DFT results

WC gives Sr4O2IBr3 in Cm a ΔE_f of -2.65 eV atom⁻¹.

PET-MAD-S 1.6+D3(BJ) (machine-learned potential) gives Sb2Se3S in Cm a ΔE_f of -0.27 eV atom⁻¹.

MS2 predicts that Sc3HfSn2N2 in P3m1, trigonal has a ΔE_f of -1.33 eV atom⁻¹.

r2SCAN predicts that BaMg2AgAu in I4mm has a ΔE_f of -0.43 eV atom⁻¹.